ωB97X-D3(BJ) predicts that gaseous TiO⁺ (doublet, cation of: titanium monoxide) has a zero-point energy of 0.073 eV and a vibrational constant ωe of 1176 cm^-1. rev-vdW-DF2 predicts that O_Ru in the first atomic plane of stepped Ru(10-15) (O relaxes off the site) has a perpendicular height of oxygen measured from the outermost atoms of the clean surface of 0.99 Å, an off-site displacement of O of 2.11 Å, a nearest O–Ru separation of 1.89 Å, a Bader charge of the oxygen atom of -0.79 e and a maximum displacement of the host atoms of 0.15 Å. transition-state theory on RPBE//r2SCAN+rVV10 gives the etch step *WO + *Cl → WOCl(g) (the W is an adatom, and takes Cl from the terrace) on W(110) with 3.5 Cl per nm² on its terrace (1.13 nm² cell) (remark: not checked against measurements; the products lie above the transition state) a decimal logarithm of the rate constant for surmounting the barrier (s⁻¹) at T = 25 °C of 6.4, a decimal logarithm of the rate constant for surmounting the barrier (s⁻¹) at T = 250 °C of 9.2 and a decimal logarithm of the rate constant for surmounting the barrier (s⁻¹) at T = 600 °C of 10.7. RPBE gives Cu self-diffusion along the Σ17 (410)[001] symmetric tilt grain boundary in fcc Cu (remark: the same calculation in r2SCAN missed its lab check; may depend on the cell's width) an activation energy in the easiest direction minus the bulk value of -1.32 eV. r2SCAN+rVV10 predicts that H2O adsorbed on AlN(0001), with OH on three in four of the top Al atoms and H2O on the rest (coverage 1.00 per nm², intact) (remark: the slab has an unscreened polarization field; the surface is metastable, as it has a lower form) has a closest bonding distance of adsorbate O to surface H of 1.11 Å, a shortest O-H···O hydrogen bond length, from the adsorbate's H to the acceptor of 1.32 Å and a largest change in oxygen-hydrogen bond length on adsorption of 0.063 Å. r²SCAN gives Rh_Si-V_Si pair in RhSi (rhodium silicide) (space group No. 198) (remark: not checked against measurements) a binding energy of the complex (Si vacancy and Rh on Si's site, energy cost of separating the pair) of 0.24 eV. rev-vdW-DF2 gives MoNCl3 bound to the (001) face of β-Mo2N terminated by both molybdenum and nitrogen a minimum Mo(ads)-Mo(surf) bond distance of 2.76 Å, a shortest interfacial Cl–Mo bond, adsorbate Cl to surface Mo of 2.46 Å, a shortest interfacial N–Mo bond, adsorbate N to surface Mo of 2.02 Å, a d_max(Mo-Cl) within the adsorbate of 2.63 Å and an internal Mo-N bond length of the adsorbate of 1.75 Å. CCSD(T)//ωB97X-D3(BJ) predicts that the gas-phase dissociative ionization e⁻ + AsMe2(iPr) → AsMe2⁺ + iPr + 2 e⁻ (remark: not checked against measurements) has a thermochemical threshold Eth(0 K) of 10.45 eV.